Task: estimate the r2SCAN result for the WNbO$_4$(010) surface [Cmmm] (10.6-Å-thick slab).
Answer: surface formation energy 1.42 J m-2

Task: estimate the PBE result for the YNbO$_4$(100) surface [P2$_1$] (15.3-Å-thick slab) (remark: doubtful: it includes the strain energy of another functional's geometry).
Answer: surface formation energy 0.92 J m-2

Task: estimate the r²SCAN+SOC result for the BaSi(100) surface [Cmcm] (9.9-Å-thick slab) (remark: doubtful: it includes the strain energy of another functional's geometry).
Answer: surface formation energy 0.85 J m-2

Task: estimate the MACE-MPA-0 (machine-learned potential) result for the MnCoB$_4$(110) surface [Pmm2] (7.1-Å-thick slab).
Answer: surface formation energy 1.69 J m-2

Task: estimate the PBEsol result for the GdN(001) surface [Fm$\bar{3}$m] (12.2-Å-thick slab) (remark: doubtful: it includes the strain energy of another functional's geometry).
Answer: surface formation energy 0.98 J m-2

Task: estimate the PET-OMat-S (machine-learned potential) result for the (11-20) surface of gamma-MoC [P-6m2] (8.7 Å film).
Answer: surface formation energy 3.46 J m-2

Q: What does MACE-MPA-0 (machine-learned potential) give for the (11-20) surface of InBNP [P3m1] (8.4 Å film)?
A: The surface formation energy is 0.50 J m-2.

Task: estimate the WC result for the (001) surface of LiNbO3 [C2/c] (14.7 Å film) (remark: doubtful: it includes the strain energy of another functional's geometry).
Answer: surface formation energy 2.48 J m-2